MgHgZn2Te4 (P-4m2) by hybrid DFT (HSE06) => computed smallest direct gap 1.590 eV
ZnRuGa (Cmcm) by hybrid DFT (HSE06) => energy of formation -0.3 eV per atom
In2GaTe3 (P-3m1), +2% biaxial strain in the (0001) plane, other dimensions held by vdW-DF2 (remark: doubtful) => energy relative to the unstrained cell 5.211 meV/atom
Mo3Te5Se (R3) by rev-vdW-DF2 (remark: doubtful: the gap is so narrow that the bands may be inverted) => mean electron mass 1.66 electron masses
CaZnAgSi2 (I-4m2) by AM05 (remark: doubtful: it includes the strain energy of another functional's geometry) => energy of formation -0.4 eV per atom
InAlBAs3 (Pmn2_1) by DFT (PBEsol) => shear modulus (Hill average) 44.01 GPa, Young's modulus (Hill average) 110.7 GPa, Poisson's ratio (Hill average) 0.258, Vickers hardness (empirical estimate) 6.645 GPa, longitudinal speed of sound in a polycrystal 5.189 km/s
Zn5SSe4 (I-4m2) by r2SCAN+D3(BJ)-ATM => mean electron mass 0.14 electron masses
SrH2PbO2BrCl (Cm), +1% uniaxial strain along [100] by DFT (r2SCAN) (remark: without LO-TO splitting) => top optical phonon 3763 cm⁻¹
ZrTi3Ag4 (P4mm) by PET-MAD-S 1.6 (machine-learned potential) (remark: without LO-TO splitting) => top optical phonon 266 cm⁻¹
CaLaPd2As2 (P-3m1) by PET-OMat-S (machine-learned potential) => lowest optical phonon at the zone centre (negative if imaginary) 64.64 cm⁻¹
IrAg2CuAl4 (P3m1), +1.6% uniaxial strain along [11-20], other dimensions held by DFT (PBEsol) => computed band gap 0.0 eV
Ti4ZnCoN2 (Amm2), +1.2% biaxial strain in the (010) plane by HISS => volume 12 Å³ per atom
Sc4Au3In (R-3m), at 1.5 GPa by r2SCAN+SOC => computed band gap 0.0 eV
CaTl2I4 (C2/m), at 3 GPa by DFT (r2SCAN) => volume 36 Å³ per atom
BaCaMg (P4/nmm) by vdW-DF-cx (remark: doubtful: it includes the strain energy of another functional's geometry) => energy of formation 0.0 eV per atom
Hf2PtSi2 (Immm) by r2SCAN+rVV10 => density of states within about 0.2 eV of the Fermi level 0.450 states/eV per atom
β-silver aluminum oxide by hybrid DFT (HSE06) => computed band gap 2.4 eV [lab value: band gap = 2.95 eV (orthorhombic β)]
V2Ru3 (I4/mmm) by HISS => density of states within about 0.2 eV of the Fermi level 0.419 states/eV per atom
BaLaRuO4 (I4mm) by DFT (PBEsol) (remark: without LO-TO splitting) => top optical phonon 636 cm⁻¹
strontium aluminum niobate (Fm-3m), +4.5% uniaxial strain along [111], other dimensions held by DFT (r2SCAN) => mean distance to the nearest neighbour 2.116 Å, shortest distance from Sr to its first shell of neighbours 2.753 Å, longest distance from Sr to its first shell of neighbours 2.859 Å
ω-molybdenum by PBEsol+SOC => density of states within about 0.2 eV of the Fermi level 1.320 states/eV per atom, mean Fermi velocity 4.021 10⁵ m/s
Li6PO5Br (F-43m) by DFT (r2SCAN) => energy of formation -2.3 eV per atom
ZrSe2Br2 (C2/m) by DFT (LDA) (remark: doubtful: it includes the strain energy of another functional's geometry) => energy of formation -1.3 eV per atom
MgLa2Zn3Al4 (P-4m2) by PET-MAD-S 1.6 (machine-learned potential) (remark: without LO-TO splitting) => top optical phonon 316 cm⁻¹
Na2MgHgF6 (R3), +0.5% uniaxial strain along [1-100] by HSEsol => computed smallest direct gap 4.980 eV
MgLu3C (Pm-3m), on the lattice of MgY3C by DFT (r2SCAN) => mean distance to the nearest neighbour 2.704 Å, mean distance from the Lu site to its 2 nearest neighbours 2.497 Å
VTa4 (R-3m) by DFT (PBEsol) => elastic constant C33 288.8 GPa, elastic constant C44 63.11 GPa, Drude plasma energy (mean over directions) 6.930 eV, Drude plasma energy (in the basal plane) 6.850 eV, Drude plasma energy (along c) 7.088 eV, resistivity times mean free path, ρλ (mean over directions) 5.231 10⁻¹⁶ Ω m²
Ta3Mo3Pt2 (R32) by DFT (r2SCAN) (remark: doubtful) => energy of mixing from Mo3Pt and Ta3Pt in the Pm-3n structure -58.73 meV/atom
Mg5Se2STe2 (Cm) by PBEsol+D3 (remark: doubtful: it includes the strain energy of another functional's geometry) => energy of mixing from Mg5Se3Te2 and Mg5S3Te2 in the Imm2 structure 1.267 meV/atom
Ca3Zn (Pm-3m) by DFT (PBEsol) (remark: doubtful) => mean Fermi velocity 2.484 10⁵ m/s
InAl3Bi4 (P3m1), on the lattice of InAl3Sb4 by rev-vdW-DF2 => computed band gap 0.0 eV
CaAg2La (Fm-3m) by hybrid DFT (HSE06) => volume 27 Å³ per atom